RPBE predicts that W4Mo4Re3Si22 (C2/m, no. 12) (compare: mixture) has a V_RPBE of 13.69 Å^3/atom and a formation energy computed using the RPBE functional of -0.345 eV atom⁻¹.

DFT (r2SCAN) predicts that the Mg11Zn4TiS16 (001) surface (I4/mmm, no. 139) has a surface energy γ of 0.50 J/m².

DD-r²SCANH with spin-orbit coupling gives LiCu3HfTe4 (P-43m, no. 215) a computed band gap of 2.37 eV.

r²SCAN+rVV10 predicts that patronite VS4 (C2/c) has a density of 2.83 g/cm³, a ΔE vs. competing phases of -28 meV per atom and an energy of cohesion of 4.11 eV atom⁻¹. Experiment gives VS4 (C2/c) a density of 2.8 g/cm³ (monoclinic).

DFT (r2SCAN) predicts that LaSc4O6 (Cmcm, no. 63) has an average volume per atom of 12.1 Å^3/atom.

DD-RSH-CAM with spin-orbit coupling gives InAl2N3 (Cmc21) a computed DD-RSH-CAM minimum direct gap minus fundamental gap of 0.00 eV.

DFT (r2SCAN) gives behierite (TaBO4) a STH binding energy of 0.09 eV and a position of the hole polaron level relative to the valence band edge of 0.91 eV.

hybrid DFT (HSE06) predicts that AgGaSi3H2Cl3 (C2/m) has a HSE06 hole complexity factor of 3.4, a minimum effective mass of holes over all directions at the HSE06 level of 0.34 m0, a minimum vertical separation between the two highest valence bands near the VBM (HSE06) of 0.04 eV, an assured hole complexity factor calculated with the HSE06 hybrid functional of 3.4 and an assured HSE06 hole DOS effective mass of 1.24 m0.